| Compound | Space group | Functional | Remark | Result |
|---|---|---|---|---|
| Pb3ZrTi2O9 | Cm | r2SCAN | signs depend on the cell's orientation | piezoelectric modulus e11 4.43 C/m2; piezoelectric modulus e12 1.74 C/m2; piezoelectric modulus e13 0.40 C/m2; piezoelectric modulus e15 -1.17 C/m2; piezoelectric modulus e24 1.30 C/m2; piezoelectric modulus e26 5.09 C/m2 |
| ZnIn₂SeS₃ | #1 | r2SCAN+rVV10 and r2SCAN | signs depend on the cell's orientation | piezoelectric modulus e21 -0.02 C/m2; piezoelectric modulus e22 -0.02 C/m2; piezoelectric modulus e23 -0.02 C/m2; piezoelectric modulus e24 0.09 C/m2; piezoelectric modulus e25 0.23 C/m2; piezoelectric modulus e26 -0.01 C/m2 |
| ZnCr2SnO6 | R3 | r2SCAN+U and HSE06 | signs depend on the cell's orientation | piezoelectric modulus e11 0.10 C/m2; piezoelectric modulus e14 -0.10 C/m2; piezoelectric modulus e15 -0.27 C/m2; piezoelectric modulus e22 -0.26 C/m2; piezoelectric modulus e31 -0.29 C/m2; piezoelectric modulus e33 0.62 C/m2 |
| CaLaFeSnO₆ | #7 | r2SCAN+U and HSE06 | signs depend on the cell's orientation | piezoelectric modulus e11 0.12 C/m2; piezoelectric modulus e12 -0.28 C/m2; piezoelectric modulus e13 -0.07 C/m2; piezoelectric modulus e15 -0.10 C/m2; piezoelectric modulus e24 0.07 C/m2; piezoelectric modulus e26 -0.06 C/m2 |
| half-Heusler ZrIrAs | - | r2SCAN | signs depend on the cell's orientation | piezoelectric modulus e14 0.28 C/m2 |
| Zn₂Ge₂AsP₃ | #5 | r2SCAN | signs depend on the cell's orientation | piezoelectric modulus e34 0.06 C/m2; piezoelectric modulus e36 0.03 C/m2 |
| CdGeN₂ | #122 | r2SCAN | signs depend on the cell's orientation | piezoelectric modulus e14 0.59 C/m2; piezoelectric modulus e36 0.52 C/m2 |
| CsBe2(BO3)F2 | R32 | r2SCAN | signs depend on the cell's orientation | piezoelectric modulus e11 0.01 C/m2; piezoelectric modulus e14 -0.02 C/m2 |